Calculated properties

Within r²SCAN+rVV10, the reaction C2H3O2* + NH3 → AcOH + NH2* at a full inhibitor layer of acetic acid (bound by AcOH + OH* → C2H3O2* + H2O; 0.7 per nm²) on methylated amorphous SiO2 as a model for SiOCH, with 2.8 Si–CH3 nm⁻² and 1.4 OH nm⁻² (1.45 nm² cell) (remark: one patch of a glass that a learned potential made; the slab may have a lower form) is found to have a Bader charge of the reacting Si atom at the transition state of 3.32 e, a Bader charge of the reacting N atom at the transition state of -1.44 e and a Bader charge of the reacting H atom at the transition state of 0.58 e. Within r²SCAN+rVV10, the reaction Mo(NtBu)2(NMe2)2 → MoC12H30N4* (in which the surface's N-Si bond parts; Mo(NtBu)2(NMe2)2 = bis(tert-butylimido)bis(dimethylamido)molybdenum) on amorphous Si3N4 with surface densities of 4.3 NH2 and 4.3 NH per nm² (2.33 nm² cell) (remark: one patch of a glass that a learned potential made; the slab has a lower form) is found to have a Bader charge of the reacting Si atom at the transition state of 3.08 e.